Calculated properties

According to one-shot HSE06 on r²SCAN+rVV10 orbitals and geometries, a free-standing (101) slab of polar orthorhombic (Pca21) HfO2 with 12 cation layers (polar axis along c, 1×2 supercell, 1 O²⁻ transferred from the negative to the positive surface per 73 Å²) (remark: not checked against measurements; the k-mesh can miss a band edge) has an ionisation energy (polarization's positive face) of 7.57 eV, an ionisation energy (polarization's negative face) of 6.75 eV, an electron affinity (polarization's positive face) of 2.47 eV, an electron affinity (polarization's negative face) of 1.64 eV and a calculated band gap (counting any surface states) of 5.10 eV.